When Ca8La8Co7Nb8VO48 (P1) is calculated with r2SCAN+U, the modulus of elasticity in shear is 69 GPa and the elastic modulus (E) is 181 GPa.
When CoMn(PO₄)₂ (P2₁/m, no. 11) is calculated with r2SCAN+U, the compression modulus is 67 GPa.
When V₄Zn₅ (I4/mmm, no. 139) is calculated with r2SCAN+rVV10, the area fraction of {001} facets in the Wulff shape is 6.7 %.
We ran r²SCAN on the (11-20) surface of TiCrC2 (R-3m) (remark: on (11−20), next to C, Cr and Ti) and found that its final-state energy for H₂ dissociation onto adjacent sites (r2SCAN) is -1.50 eV.
When Ba3Ir2O7 (I4/mmm) is calculated with r²SCAN, the compression modulus is 140 GPa.
We ran G₀W₀@r2SCAN on Y₃ZrO₆ (R3̄, no. 148) and found that its one-shot GW band gap is 0.90 eV.
When Mn₃Fe₉Co (P1, no. 1) is calculated with r²SCAN, the total magnetic moment per atom is 2.2 μB per atom.
When a neutral Ga monovacancy (V_Ga) in Sc₂GaTe (P6₃/mmc, no. 194) (Ga-rich limit) is calculated with r²SCAN, the ΔEf is 1.8 eV.